hybrid DFT (HSE06) predicts that the (11-20) face of hafnium tantalum vanadium carbide HfTaVC2 (space group R3m, rhombohedral) (6.2 Å thin film) (remark: doubtful: it includes the strain energy of another functional's geometry) has an E_surf of 3.2 J m-2.
DFT (r2SCAN) predicts that a (100) film of MoAl (about 8 Å thick, with Si for the outermost Al) has a computed energy gap of 0.0 eV.
TM predicts that the GaAl3P3As(11-20) surface (space group P3m1, trigonal) (9.7 Å thin film) has a computed minimum direct band gap of 1.884 eV.
DFT (r2SCAN) gives a substitutional Se impurity at the O site (site 1 of 2) in minium (Pb3O4) (substitution level 1/16) a length of lattice vector c of 6.707 Å, an average distance from the impurity site to the 3 nearest atoms of 2.719 Å and a relative variation of the volume per atom of 2.483 %.